Simulation summary

[DFT-PBEsol] α-cristobalite SiO2(101) surface with 4.9 single silanol groups per nm², band of the bend of OH bonded to Hf and Si (mixed with the bend of OH bonded to Si; one mode per cell) at the reacting site after the step Hf-O-H* + AlMe3 → Hf-O-AlMe2* + CH4 (earlier: HfCl4 binds at O-H and loses Cl as HCl, then H2O replaces the grafted group's Cl with OH, releasing HCl (three times)), 1.6 nm² cell (remark: such values missed their lab check in r2SCAN+rVV10; the product may have lower forms): harmonic wavenumber = 1294 cm-1